Calculated properties

According to r2SCAN+rVV10, an isolated sheet of Mo3S2SeTe3 (space group Cm, No. 8) (2L) (remark: doubtful) has an EA of 4.74 eV.
According to DFT-PBEsol, Cd4Mg3S4Se3 (space group P1, No. 1) has a theoretical largest Eg near the Fermi energy of 1.444 eV and a theoretical HOMO-LUMO gap of 1.444 eV.
According to WC, neutral Au on the Pd site in Bi6AuPd (space group R-3, No. 148) (32-site supercell) has a DOS near EF (about ±0.4 eV) of 0.500 states/eV per atom.
According to DFT (r2SCAN), a neutral N vacancy (site 2 of 3) in Zr3Nb2MoN6 (space group P-6m2) (48-atom cell, from the pure elements) has an energy of formation of 3.27 eV.
At the MS-B86bl level, a sheet of Cr2Se2ClI (space group Pmm2) (2 layers) shows a total magnetic moment per atom of 1.00 μB per atom.
According to hybrid DFT (HSE06), a thin film exposing the (110) face of ZnCoMn2 (about 8 Å thick, with germanium in place of the outermost zinc) has a total magnetic moment per atom of 2.25 μB per atom.
According to DFT (r2SCAN), a Fe atom occupying an Ag lattice site (site 2 of 2) in Ag3PSe4 (space group Pmn21, No. 31) (substitution level 1/12) has a net spin magnetisation per cell of 3 Bohr magnetons and a maximum site-projected spin moment of 3.000 Bohr magnetons.
According to DFT-PBEsol, V2LiNaSe4 (space group C2/m, No. 12) has an atomic volume of 17.4 Å³ per atom.
According to r2SCAN+SOC, a (010) slab of Sn2Si3C4Ge (space group Imm2, No. 44) (3.4 Å slab) (remark: doubtful: it includes the strain energy of another functional's geometry) has a surface energy per unit area of 0.77 J/m^2.
At the r2SCAN+rVV10 level, CsBF4 (space group Pnma) shows a formation energy from the elements of -3.29 eV per atom. As measured, CsBF4 (Pnma) has a formation enthalpy of -1887.8 kJ/mol (298 K).
At the DFT (r2SCAN) level, a neutral Ge vacancy (site 6 of 6) in Ge6SSe4Te (space group P1) (24-atom cell, from the pure elements) (remark: doubtful: it relaxed to a cell whose proportions differ from the given one's by over 8%) shows an energy of formation of 0.13 eV.
At the HISS level, a (010) slab of GaIn4P4As (space group Imm2, No. 44) (4.1 Å slab) shows a theoretical Eg^dir of 2.309 eV.